Simulation summary

Li4CuCl5 (No. 15) by r2SCAN+rVV10 → formation energy per atom -1.8 eV/atom
BaCaOsH6 (No. 216) by r2SCAN meta-GGA → formation energy per atom -0.6 eV/atom
SbAsO4 (P21/c) by r2SCAN meta-GGA → formation energy per atom -1.3 eV/atom
PbBi2S4 (R-3m) by DFT (PBEsol) → formation energy per atom -0.4 eV/atom
BaTcRuB2 (No. 119) by r2SCAN meta-GGA → formation energy per atom -0.3 eV/atom
SrTeO3 (strontium tellurite) (No. 161) by r2SCAN meta-GGA → formation energy per atom -2.0 eV/atom
Ta2WRu (No. 123) by r2SCAN meta-GGA → formation energy per atom -0.3 eV/atom
YHf2H6 (No. 139) by r2SCAN meta-GGA → formation energy per atom -0.6 eV/atom
Ba2Zr2O5 (P4/mmm) by r2SCAN meta-GGA → formation energy per atom -3.3 eV/atom
KBiTe2 (I41/amd) by rev-vdW-DF2 → formation energy per atom -0.5 eV/atom
HfTeI (P-1) by r2SCAN+rVV10 → formation energy per atom -0.9 eV/atom
Rb3CuS2 (R-3c) by r2SCAN+rVV10 → formation energy per atom -1.1 eV/atom